Computed values

Q: What does r2SCAN with independent particles and HSE06's gap, where absorption reaches 1 per μm give for triclinic Pb<sub>4</sub>La<sub>2</sub>O<sub>7</sub> (space group P-1, #2) (remark: by direct transitions alone, 0.26 eV above the indirect gap)?
A: The photon energy at which the absorption coefficient reaches 1 μm⁻¹ is 2.66 eV.

Task: estimate the r2SCAN+U with independent particles and r2SCAN+U's gap, where absorption reaches 1 per μm result for monoclinic Fe<sub>5</sub>O<sub>6</sub> (space group P2<sub>1</sub>/c, #14).
Answer: photon energy at which the absorption coefficient reaches 1 μm⁻¹ 1.48 eV

Q: What does r2SCAN with independent particles and G0W0's gap, where absorption reaches 1 per μm give for trigonal Mg<sub>3</sub>P<sub>2</sub> (space group P-3m1, #164) (remark: by direct transitions alone, 1.01 eV above the indirect gap)?
A: The photon energy at which the absorption coefficient reaches 1 μm⁻¹ is 3.27 eV.

Q: What does r2SCAN with independent particles and HSE06's gap, where absorption reaches 1 per μm give for monoclinic Hg<sub>2</sub>NbSbO<sub>6</sub> (space group C2, #5)?
A: The photon energy at which the absorption coefficient reaches 1 μm⁻¹ is 3.31 eV.

Q: What does r2SCAN with independent particles and HSE06's gap, where absorption reaches 1 per μm give for triclinic SiP<sub>4</sub>Se<sub>2</sub> (space group P-1, #2)?
A: The photon energy at which the absorption coefficient reaches 1 μm⁻¹ is 1.29 eV.

Q: What does r2SCAN with independent particles and G0W0's gap, where absorption reaches 1 per μm give for tetragonal AlSbO<sub>4</sub> (space group P-42<sub>1</sub>m, #113) (gap: G0W0, wavelength: 589, thickness: 500) (remark: 2.16 eV above the gap)?
A: The photon energy at which the absorption coefficient reaches 1 μm⁻¹ is 4.53 eV.

Q: What does r2SCAN with independent particles and r2SCANh's gap, where absorption reaches 1 per μm give for orthorhombic In<sub>2</sub>Al<sub>3</sub>As<sub>5</sub> (space group Imm2, #44) (gap: own, wavelength: 1550, thickness: 500)?
A: The photon energy at which the absorption coefficient reaches 1 μm⁻¹ is 2.07 eV.

Q: What does r2SCAN with independent particles and HSE06's gap, where absorption reaches 1 per μm give for GeTe2Se2S6O18F6 (space group P-1) (gap: HSE06, wavelength: 589, thickness: 500)?
A: The photon energy at which the absorption coefficient reaches 1 μm⁻¹ is 2.12 eV.

Task: estimate the r2SCAN with independent particles and G0W0's gap, where absorption reaches 1 per μm result for triclinic Fe<sub>2</sub>CoAs<sub>2</sub>P<sub>4</sub> (space group P-1, #2) (gap: G0W0, wavelength: 248, thickness: 500) (remark: by direct transitions alone, 0.14 eV above the indirect gap).
Answer: photon energy at which the absorption coefficient reaches 1 μm⁻¹ 0.80 eV

Task: estimate the r2SCAN with independent particles and G0W0's gap, where absorption reaches 1 per μm result for orthorhombic Ta<sub>2</sub>O<sub>3</sub>Br<sub>3</sub> (space group Amm2, #38) (gap: G0W0, wavelength: 589, thickness: 500) (remark: by direct transitions alone, 0.31 eV above the indirect gap).
Answer: photon energy at which the absorption coefficient reaches 1 μm⁻¹ 2.85 eV

Task: estimate the r2SCAN with independent particles and HSE06's gap, where absorption reaches 1 per μm result for Cs2RbHf3Ge3SbO16 (space group Cm) (gap: HSE06, wavelength: 589, thickness: 500).
Answer: photon energy at which the absorption coefficient reaches 1 μm⁻¹ 5.32 eV

Task: estimate the r2SCAN with independent particles and HSE06's gap, where absorption reaches 1 per μm result for monoclinic Ga<sub>3</sub>BN<sub>4</sub> (space group Cm, #8).
Answer: photon energy at which the absorption coefficient reaches 1 μm⁻¹ 3.75 eV

Q: What does r2SCAN with independent particles and HSE06's gap, where absorption reaches 1 per μm give for orthorhombic LuNbO<sub>3</sub> (space group Pnma, #62) (remark: by direct transitions alone, 0.16 eV above the indirect gap)?
A: The photon energy at which the absorption coefficient reaches 1 μm⁻¹ is 1.55 eV.

Task: estimate the r2SCAN with independent particles and G0W0's gap, where absorption reaches 1 per μm result for monoclinic Pt<sub>2</sub>GaSbS<sub>2</sub> (space group P2<sub>1</sub>, #4) (gap: G0W0, wavelength: 248, thickness: 500) (remark: by direct transitions alone, 0.56 eV above the indirect gap).
Answer: photon energy at which the absorption coefficient reaches 1 μm⁻¹ 0.98 eV